Simulation summary

Calculations on a surface Ti atom (bonded to 5 O, and to Cl of the adsorbate; 0.6 Å below the adsorbate-free surface's top heavy atom) beside reacted SiCl4 (split into Cl3Si (on O and Ti) and Cl (on Ti)) on bare anatase TiO2(101) (coverage 0.86 per nm²) with HSE06 ΔSCF on r2SCAN+rVV10 geometries (remark: its lab check passed, but had no case like this; its calibration, in a metal, may not carry over; other products may be lower; less sure for a transition metal in a compound) yield a core-level Ti 2p3/2 binding energy (from the vacuum level of the adsorbate-free surface, calibrated to one measured line) of 463.84 eV.
With RPBE ΔSCF on r2SCAN+rVV10 geometries, we obtain for a surface Ti atom (bonded to 5 N, and to Ga of the adsorbate; 0.1 Å below the adsorbate-free surface's top heavy atom) beside intact adsorbed GaCl3 on clean TiN(100) surface (adsorbate coverage of 0.86 per nm²) (remark: its lab check passed, but had no case like this; partly dissociated, with a bond stretched by over 18%; its calibration, in a metal, may not carry over; at best metastable, as a reacted form is lower) a core-level Ti 2p3/2 binding energy (from the Fermi level, calibrated to one measured line) of 454.85 eV.
Calculations on a surface Ti atom (bonded to H and 9 Ti; 0.1 Å below the adsorbate-free surface's top heavy atom; one of 2 alike) beside reacted SiMe3(NMe2) (split into C5H14NSi (on Ti) and H (on Ti)) on bare Ti(0001) (coverage 0.84 per nm²) with RPBE ΔSCF on r2SCAN+rVV10 geometries (remark: its lab check passed, but had no case like this; other products may be lower) yield a core-level Ti 2p3/2 binding energy (from the Fermi level, calibrated to one measured line) of 453.67 eV and a core-level Ti 2p3/2 binding-energy shift (relative to the substrate's own line) of -0.06 eV.
Calculations on a surface Ti atom (bonded to 8 Si, and to I of the adsorbate; level with the adsorbate-free surface's top heavy atom; one of 4 alike) beside reacted SiI4 (split into Si (on Si and Ti) and 4 × I (on Ti)) on bare C54-TiSi2(001) (coverage 0.64 per nm²) with RPBE ΔSCF on r2SCAN+rVV10 geometries (remark: its lab check passed, but had no case like this; the thin slab distorts; the surface is metastable, as it has a lower form; its calibration, in a metal, may not carry over; other products may be lower) yield a core-level Ti 2p3/2 binding energy (from the Fermi level, calibrated to one measured line) of 454.02 eV.